{"compound": "SiH2(NHtBu)2 adsorbed on bare Si0.5Ge0.5(100), with buckled dimers (p(2×2))", "system": "adsorbed as the whole molecule, 0.41 per square nanometre", "method": "r2SCAN+rVV10", "remark": "this method missed its lab check; one random arrangement of the alloy; at best metastable, as a reacted form is lower in r2SCAN+rVV10", "E_ads (negative for stable adsorption) [eV]": -1.60}
{"compound": "dicobalt hexacarbonyl tert-butylacetylene adsorbed on Ge(100)-(2×1), with one OH and one H on each dimer, and every OH on the same side of the row", "system": "adsorbed as the whole molecule, 0.78 per square nanometre", "method": "HSE06-D3//r2SCAN+rVV10", "remark": "not checked against measurements", "E_ads (negative for stable adsorption) [eV]": -0.89}
{"compound": "I adatom on Ir(111) precovered with 7.8 CO per nm²", "system": "A = 1.03 nm²", "method": "RPBE//rev-vdW-DF2", "remark": "the same calculation in rev-vdW-DF2 missed its lab check on clean surfaces; the layer rearranges into a higher form than its reference, and a lower one may exist", "adsorption energy (negative values indicate binding) [eV]": -1.62, "ΔE_ads relative to the clean surface (positive = weaker adsorption) [eV]": 0.75}
{"compound": "RuCp2 adsorbed on bare zinc-blende ZnS(110)", "system": "adsorbed as the whole molecule, 0.82 per square nanometre", "method": "r2SCAN+rVV10", "remark": "this method missed its lab check", "E_ads (negative for stable adsorption) [eV]": -0.71}
{"compound": "NH₂ on GaN(101̄0) where each outermost Ga holds one OH and each outermost N holds one H", "system": "adsorbed as the whole molecule, 1.01 per square nanometre", "method": "r2SCAN+rVV10", "remark": "not checked against measurements", "E_ads (negative for stable adsorption) [eV]": -0.48}
{"compound": "adsorbed Cl atom on the Si-terminated NbSi₂(101̄2) surface precovered with 7.8 CH₃/nm²", "system": "A = 1.53 nm²", "method": "optB88-vdW//rev-vdW-DF2", "remark": "the same calculation in rev-vdW-DF2 missed its lab check on clean surfaces; the surface itself rearranges; may include a further rebuilding of the surface", "adsorption energy (negative values indicate binding) [eV]": -3.47, "ΔE_ads relative to the clean surface (positive = weaker adsorption) [eV]": 0.20}
{"compound": "Hf(NMe2)4 adsorbed on amorphous Si3N4 with 4.3 F and 4.3 NH per nm²", "system": "coverage 0.86 per nm², intact", "method": "r2SCAN+rVV10", "remark": "not checked against measurements; one small patch, and a learned potential made the glass; the surface is metastable, as it has a lower form", "E_ads (negative for stable adsorption) [eV]": -1.39}
{"compound": "CoCp2 adsorbed on bare AlN(10-10)", "system": "adsorbed as the whole molecule, 1.08 per square nanometre", "method": "ωB97M-V//r2SCAN+rVV10", "remark": "not checked against measurements; partly dissociated, with a bond stretched by over 18%; at best metastable, as a reacted form is lower in r2SCAN+rVV10", "E_ads (negative for stable adsorption) [eV]": -2.06}
{"compound": "Ru(EtCp)(dmpd) adsorbed on Ru(0001) precovered with 7.5 CO per nm²", "system": "1.59 nm² cell, dmpd: 2,4-dimethylpentadienyl", "method": "optB88-vdW//rev-vdW-DF2", "remark": "the same calculation in rev-vdW-DF2 missed its lab check on clean surfaces", "adsorption energy (negative values indicate binding) [eV]": -1.74, "ΔE_ads relative to the clean surface (positive = weaker adsorption) [eV]": -0.25}
{"compound": "RuCp2 adsorbed on fluorinated bixbyite In2O3(111), with 10.1 F per nm²", "system": "adsorbed as the whole molecule, 0.56 per square nanometre", "method": "r2SCAN+rVV10", "remark": "not checked against measurements; the gap nearly closes, so it's sensitive to the cell and method; one of several forms of this termination", "E_ads (negative for stable adsorption) [eV]": -0.94}
{"compound": "AlH(CH₃)₂ on Al/Rh-terminated RhAl(110) at an initial Al adatom coverage of 15.8 × 10¹⁴ cm⁻²", "system": "A = 1.01 nm²", "method": "r2SCAN+rVV10//rev-vdW-DF2", "remark": "the same calculation in rev-vdW-DF2 missed its lab check on clean surfaces", "adsorption energy (negative values indicate binding) [eV]": -1.54}
{"compound": "AlEt3 adsorbed on hydroxylated wurtzite ZnO(0001), with 5.6 bridging OH per nm²", "system": "coverage 0.92 per nm², intact", "method": "rev-vdW-DF2//r2SCAN+rVV10", "remark": "not checked against measurements; the slab has an unscreened polarization field; counts from the monomer, though the vapour can be largely dimers; at best metastable, as a reacted form is lower in r2SCAN+rVV10; a bond of the surface opens", "E_ads (negative for stable adsorption) [eV]": -2.32}
{"compound": "Cl* on O-precovered, Si-terminated tetragonal WSi₂(112) (12.9 O/nm²)", "system": "A = 1.24 nm²", "method": "rev-vdW-DF2", "remark": "this method missed its lab check on clean surfaces; the surface itself rearranges; may include a further rebuilding of the surface", "adsorption energy (negative values indicate binding) [eV]": -3.70, "ΔE_ads relative to the clean surface (positive = weaker adsorption) [eV]": 0.12}
{"compound": "C₂H₆ surface species on ScSi(010) with Sc and Si in the topmost layer (axis lengths c < a < b)", "method": "optB88-vdW//rev-vdW-DF2", "remark": "the same calculation in rev-vdW-DF2 missed its lab check", "adsorption energy (negative values indicate binding) [eV]": -0.41, "formation energy relative to CH₄(g) and H₂(g) [eV]": 0.30}
{"compound": "adsorbed Cl atom on the Si-terminated Mo₃Si(110) surface precovered with 3.7 PF₃/nm²", "system": "A = 1.35 nm²", "method": "rev-vdW-DF2", "remark": "this method missed its lab check on clean surfaces", "adsorption energy (negative values indicate binding) [eV]": -3.27, "ΔE_ads relative to the clean surface (positive = weaker adsorption) [eV]": 0.08}
{"compound": "atomic Cl on Ni–Si-terminated NiSi(111) in the presence of 8.6 adsorbed CO per nm²", "system": "A = 1.16 nm²", "method": "RPBE//rev-vdW-DF2", "remark": "the same calculation in rev-vdW-DF2 missed its lab check on clean surfaces; the surface itself rearranges; the layer rearranges into a higher form than its reference, and a lower one may exist", "adsorption energy (negative values indicate binding) [eV]": -2.89, "ΔE_ads relative to the clean surface (positive = weaker adsorption) [eV]": 0.56}